Formula; Symmetry; Case; Method; Remark; Result; experiment
ScTiN2; R-3m; (10-14) surface; BEEF-vdW, on RPBE's structures; -; adsorption energy of O by BEEF-vdW -0.10 eV; -
Zr2GaC MAX phase; -; -; r²SCAN; -; "density 6.44 g/cm³; energy above competing phases 38 meV/atom; cohesive energy 6.28 eV/atom; states at Fermi level 0.30 per eV per atom"; -
orthorhombic MnRh6Zn5; Cmmm; -; r²SCAN; -; volume 13.4 Å³ per atom; -
triclinic FeGe15Te8Se8; P1; -; r²SCAN; -; magnetic moment 0.00 μB per atom; -
monoclinic Ca2Pt2Ga; C2/c; neutral vacant calcium site; DFT-LDA; -; change of the net moment by a vacancy 0.00 μB; -
cubic LiMgIrGa; F-43m; neutral vacant lithium site, Li-rich; r²SCAN; -; formation energy 0.60 eV; -
tetragonal HgInAlS4; I-4; -; r²SCAN+rVV10; -; formation energy -0.79 eV per atom; -
hexagonal LuRu3B2; P6/mmm; -; GGA-PBEsol; -; bulk modulus 248 GPa; -
orthorhombic DyMnAl; Imma; -; r²SCAN; 4f moments left out; magnetic moment 0.00 μB per atom; -
ilmenite-type MgSnO3; R-3; -; an optimally tuned hybrid with spin-orbit coupling; -; calculated band gap 5.59 eV; MgSnO3 (phase not stated): optical gap 3.38 eV (film, direct allowed, spray-deposited from 1:1 Mg:Sn solution, annealed at 500 C, Tauc plot)
orthorhombic TiMnB3; Cmcm; (131) face; PET-MAD, on structures that it relaxed and DFT didn't; on (131), with the saddle 0.56 eV below the gas; barrier to splitting gaseous H2O by a learned potential, which relaxed the structures 0.00 eV; -
tetragonal HfTiSb; I4/mmm; (112) face; r²SCAN; -; adsorption energy of whole H2O in r2SCAN -0.88 eV; -
orthorhombic LaPm2Si4; Immm; (001) face; r²SCAN; -; work function 2.44 eV; -
Y3MgN; Pm-3m; (211) surface; r²SCAN; -; surface energy 1.34 J/m²; -
Ta3GaC; Cmcm; -; r²SCAN; -; "elongation of the equilibrium shape 1.14; flatness of the equilibrium shape 1.06; share of the equilibrium shape on its main form of face 47.2 %; mean surface energy of the equilibrium shape 2.50 J/m²; formation energy of a 5 nm particle -0.258 eV per atom; sphericity of the equilibrium shape 0.91"; -
ScZr4N6; C2/m; -; r²SCAN; -; calculated band gap 0.00 eV; -
trigonal GeSb4S7; P-3m1; start: HSE06; G0W0 from HSE06; -; "least direct gap by G0W0 from HSE06 0.74 eV; excess of the least direct gap over the band gap by G0W0 from HSE06 0.00 eV"; -
PbSn(BO3)2; R-3; -; r²SCAN; -; "density-of-states mass of the electrons 0.54 mₑ; density-of-states mass of the holes 8.99 mₑ; electrons' least distance to the next band, among the states near their edge 1.59 eV; electron mass in the lightest direction 0.47 mₑ; electron mass in the heaviest direction 0.81 mₑ; distance from the electrons' edge to the other spin's 0.00 eV"; -
tetragonal LaScSb; I4/mmm; -; r²SCAN+rVV10; -; "density 5.91 g/cm³; cohesive energy 4.79 eV/atom"; -
triclinic NaAg15Cd8Si8S32; P1; -; r²SCANh; -; calculated band gap 2.23 eV; -
L21 MgNi2Sb; -; -; GGA-PBEsol; -; calculated band gap 0.00 eV; -
tetragonal V2FeGe; P42/mmc; -; r²SCAN; -; "density 7.45 g/cm³; energy above competing phases 45 meV/atom; cohesive energy 4.75 eV/atom; states at Fermi level 0.62 per eV per atom"; -
Hg2GeSe4; I-4; -; r²SCAN; -; electronic permittivity by r2SCAN 9.42; -
rhombohedral Mn3Co4Ge; R-3m; -; r²SCAN, from the Fermi surface; -; mean plasma frequency 2.73 eV; -